DFT (PBEsol) run on Ge (Fd-3m), ordered alloy with Al substituting for 1 of 16 Ge atoms, electrically neutral F-43m cell of Ge15Al, shear loading along [11-2] on (111), fully relaxed apart from the imposed shear (remark: not checked against measurements; earlier instabilities weren't tested) finished: ideal shear strength τ_max (first peak of true stress vs. strain) = 4.61 GPa, engineering shear strain γ at the ideal shear strength = 24.5 %, solute-induced relative change in the ideal shear strength (ISS) of the host = -2.7 %